Computed values

wurtzite GaN co-doped with Be (8.33% of cation sites) and Zr (8.33% of cation sites), zero stress, one Ga40Be4Zr4N48 special quasirandom structure (SQS) by DFT (r2SCAN) (remark: not checked against measurements) => k_t² 2.4 %
wurtzite AlN co-doped with 12.5% Mg and 12.5% Hf on the cation sublattice, with the dopants restricted to every other basal plane, Al36Mg6Hf6N48 supercell, cell shape and volume relaxed to zero stress by hybrid DFT (HSE06) (remark: the same calculation in r2SCAN+rVV10 missed its lab check) => k_t² 10.8 %
wurtzite GaN co-doped with Ca (8.33% of cation sites) and Hf (8.33% of cation sites), (0001)-oriented film at -2% biaxial strain, single Ga40Ca4Hf4N48 special quasirandom structure by DFT (r2SCAN) (remark: not checked against measurements) => k_t² 1.3 %
Zr-doped wurtzite AlN with Zr on 12.5% of cation sites and charge-compensating vacancies on 4.17% of cation sites, zero stress, one Al40Zr6N48 special quasirandom structure (SQS) by hybrid DFT (HSE06) (remark: the same calculation in r2SCAN+rVV10 missed its lab check) => k_t² 15.4 %
wurtzite AlN co-doped with Li (4.17% of cation sites) and Hf (8.33% of cation sites), zero stress, one Al42Hf4Li2N48 special quasirandom structure (SQS) by DFT (LDA) (remark: the same calculation in r2SCAN+rVV10 missed its lab check) => k_t² 12.1 %
Lu-doped wurtzite GaN with Lu on 16.7% of cation sites, (0001)-oriented film at -3% biaxial strain, single Ga40Lu8N48 special quasirandom structure by r²SCAN+rVV10 (remark: not checked against measurements) => k_t² 1.0 %
wurtzite GaN with Zn on 6.25% of the cation sites and Mo on 2.08% of the cation sites, stress-free, one quasi-random Ga44Zn3MoN48 cell by DFT (r2SCAN) (remark: not checked against measurements) => k_t² 1.2 %
wurtzite AlN with Zn on 4.17% of the cation sites and Zr on 4.17% of the cation sites, stress-free, one quasi-random Al44Zn2Zr2N48 cell by DFT (r2SCAN) (remark: the same calculation in r2SCAN+rVV10 missed its lab check) => k_t² 7.5 %
wurtzite GaN with O on 6.25% of the anion sites and compensating vacancies on 2.08% of the cation sites, stress-free, Ga47N45O3 cell by DFT (LDA) (remark: not checked against measurements) => k_t² 1.7 %
wurtzite AlN with Zn on 25% of the cation sites and Si on 25% of the cation sites, stress-free, one quasi-random Al24Zn12Si12N48 cell by DFT (r2SCAN) (remark: the same calculation in r2SCAN+rVV10 missed its lab check) => k_t² 3.0 %
B-doped wurtzite AlN with B on 25% of cation sites, confined to alternate (0001) planes, Al36B12N48 supercell, cell shape and volume relaxed to zero stress by r²SCAN+rVV10 (remark: this method missed its lab check) => k_t² 5.9 %
In-doped wurtzite GaN with In on 16.7% of cation sites, (0001)-oriented film at -2% biaxial strain, single Ga40In8N48 special quasirandom structure by DFT (LDA) (remark: not checked against measurements) => k_t² 1.1 %
wurtzite-type AlN with boron on 8.33% of the cation sites, filling adjoining basal planes sequentially, Al44B4N48 supercell, cell shape and volume relaxed to zero stress by DFT-PBEsol (remark: the same calculation in r2SCAN+rVV10 missed its lab check) => k_t² 7.3 %
wurtzite ZnO co-doped with Li (4.17% of cation sites) and B (4.17% of cation sites), zero stress, one Zn44Li2B2O48 special quasirandom structure (SQS) by r²SCAN+rVV10 (remark: not checked against measurements) => k_t² 8.1 %
wurtzite GaN co-doped with Mg (25% of cation sites) and Si (25% of cation sites), zero stress, one Ga24Mg12Si12N48 special quasirandom structure (SQS) by r²SCAN+rVV10 (remark: not checked against measurements) => k_t² 3.6 %
La-doped wurtzite Ga0.75Sc0.25N with La on 4.17% of cation sites, zero stress, one Ga34Sc12La2N48 special quasirandom structure (SQS) by DFT (r2SCAN) (remark: not checked against measurements) => k_t² 7.3 %
AlN:As (wurtzite, 4.17% of anion sites substituted), Al48N46As2 supercell, cell shape and volume relaxed to zero stress by DFT (r2SCAN) (remark: the same calculation in r2SCAN+rVV10 missed its lab check) => k_t² 5.5 %
wurtzite ZnO with Cd on 4.17% of the cation sites, stress-free, one quasi-random Zn46Cd2O48 cell by DFT (r2SCAN) (remark: not checked against measurements) => k_t² 8.1 %
wurtzite Al0.75Sc0.25N with Zn on 18.8% of the cation sites and compensating vacancies on 6.25% of the N sites, stress-free, one quasi-random Al27Sc12Zn9N45 cell by DFT-PBEsol (remark: the same calculation in r2SCAN+rVV10 missed its lab check) => k_t² 19.7 %
Zn0.67Mg0.33O:S (wurtzite, 2.08% of anion sites substituted), zero stress, one Zn32Mg16O47S special quasirandom structure (SQS) by r²SCAN+rVV10 (remark: not checked against measurements) => k_t² 13.0 %
Y-doped wurtzite Al0.75Sc0.25N with Y on 16.7% of cation sites, zero stress, one Al28Sc12Y8N48 special quasirandom structure (SQS) by DFT (LDA) (remark: the same calculation in r2SCAN+rVV10 missed its lab check) => k_t² 25.4 %
wurtzite AlN co-doped with Ca (16.7% of cation sites) and Si (16.7% of cation sites), (0001)-oriented film at -3% biaxial strain, single Al32Ca8Si8N48 special quasirandom structure by DFT (LDA) (remark: the same calculation in r2SCAN+rVV10 missed its lab check; functionals disagree widely) => k_t² 1.8 %
Yb-doped wurtzite GaN with Yb on 25% of cation sites, zero stress, one Ga36Yb12N48 special quasirandom structure (SQS) by r²SCAN+rVV10 (remark: not checked against measurements) => k_t² 8.3 %
wurtzite AlN co-doped with Zn (8.33% of cation sites) and Ti (8.33% of cation sites), (0001)-oriented film at -1% biaxial strain, single Al40Zn4Ti4N48 special quasirandom structure by r²SCAN+rVV10 (remark: this method missed its lab check) => k_t² 6.1 %